{"formula": "amorphous In-Ga-Zn oxide (In:Ga:Zn = 2:2:1)", "case": "O atom (bonded to 2 In and 1 Ga at 1.78 to 2.17 Å), defect-free, quenched sample 7", "xc": "HSE06 on r²SCAN geometries", "remark": "such values missed their lab check; a learned potential made the glass", "nuclear quadrupole coupling constant C_Q of ¹⁷O [MHz]": 4.92}
{"formula": "amorphous In-Ga-Zn oxide (In:Ga:Zn = 5:1:3)", "case": "H atom (of a hydroxyl; nearest O at 1.006 and 1.66 Å; its O has Zn at 2.04 Å (which has 4 O), In at 2.17 Å (5 O), In at 2.25 Å (6 O)) at interstitial H (charge -1; as a hydroxyl; nearest metals Zn at 2.7 Å, In at 2.8 Å, In at 2.8 Å, In at 2.8 Å and Zn at 2.9 Å)", "xc": "HSE06 on r²SCAN geometries", "remark": "such values missed their lab check, which had only other elements; a learned potential made the glass; it may ionize in a larger cell; metals trap two of the electrons, and in HSE06 such forms are almost never as stable as charge +1; includes a lasting rearrangement of the glass", "quadrupolar coupling C_Q(²H) [MHz]": 0.180, "EFG asymmetry parameter η": 0.03}
{"formula": "F on O's site in amorphous In-Zn oxide (In:Zn = 5:1)", "case": "at an O site originally bonded to Zn at 1.87 Å, Zn at 1.91 Å, In at 2.03 Å", "xc": "HSE06 (relaxed in HSE06)", "remark": "a learned potential made the glass; not checked against measurements; one site in one model", "ΔE for filling V_O with ½F₂ (q = 0 → +1, EF = E_CBM, negative if favorable) [eV]": -4.70, "ΔE for filling V_O with ½F₂ (q = +2 → +1, EF = E_CBM, negative if favorable) [eV]": -4.39}
{"formula": "cubic AlIr", "sg": "Pm3̄m", "case": "isolated [100] nanowire with a diameter of 1.47 nm, made, Al₁₉Ir₁₉ per period, 38 atoms in total", "xc": "PBEsol on rescaled r²SCAN geometries", "remark": "not checked against measurements", "energy ΔE above the bulk crystalline phase (T = 0 K) [eV/atom]": 0.605, "energy relative to bulk, normalised to the nominal surface area (T = 0 K) [J/m^2]": 2.67}
{"formula": "SiO₂ in non-crystalline form", "case": "one H2O molecule, diffusion bottleneck in a single cell, its center 2.11 Å from the closest atom of the guest-free glass, closest contact d(H–O) = 1.79 Å", "xc": "r²SCAN+rVV10", "remark": "this method missed its lab check on average over such films; a learned potential made the glass", "overall permeation barrier along the optimal minimum-energy path (MEP) through the glass, referenced to the isolated gas species [eV]": 0.13, "migration energy Em (deepest site to the peak of the lowest-barrier path across the glass) [eV]": 0.63, "zero-point energy (ZPE) correction to the energy barrier for permeation [eV]": 0.10}
{"formula": "OH- and NH-terminated β-Si₃N₄(0001) (6.0 OH/nm², 6.0 NH/nm²)", "case": "reaction O-H* + Ru(EtCp)2 → O-Ru(EtCp)* + EtCpH (Ru(EtCp)2 = bis(ethylcyclopentadienyl)ruthenium) at a full inhibitor layer of (dimethylamino)trimethylsilane (bound by SiMe3(NMe2) + H* → SiC3H9* + C2H7N; 2.0 per nm²), less one molecule per cell,, 1.50 nm² supercell, gas pressure 10 Pa", "xc": "transition-state theory on optB88-vdW//r²SCAN+rVV10", "remark": "not checked against measurements; the slab has a lower form; with estimated vibrations", "EA (Arrhenius) for volatile product desorption at 250 °C [eV]": 1.56, "decadic logarithm of the rate constant for release of the gaseous product from the surface in s⁻¹ at 250 °C": 4.7}
{"formula": "InP (space group F-43m) doped with Si to 1.2×10²¹ cm⁻³ (6.25% substitution of In)", "case": "periodic impurity array (q = 0), undoped r2SCAN+rVV10 latt. params., w/o SOC", "xc": "DFT (r2SCAN)", "remark": "not checked against measurements", "shift of the valence band maximum on doping, referenced to the host atomic cores [eV]": -0.118, "spectral weight retained by the valence band edge [%]": 93, "atom-projected weight of Si at the valence band edge EV [%]": 0.6, "energy shift of the bottom of the conduction band on doping, with the cores of the host atoms lined up [eV]": -0.205, "retained spectral weight at the conduction band minimum (CBM) [%]": 94, "atom-projected weight of Si at the conduction band edge EC [%]": 3.6}
{"formula": "Si(100)-(2×1):H with one H on each dimer atom", "case": "etch step H2O2(g) → H2O (near the surface, with no covalent bond to it) + O (on the site's own Ge and its neighbour Si), with the surface's Ge-Si (the named bond) parted (the first reaction of H2O2 near the Ge-Si dimer bond of (*Si)2(*SiH)GeH; Ge in place of the reacting Si atom), 1.18 nm² surface cell", "xc": "r²SCAN+rVV10", "O–O distance at the saddle point, bond broken by the reaction [Å]": 1.69, "lower bound on the magnitude of the transition-state imaginary frequency [cm-1]": 378}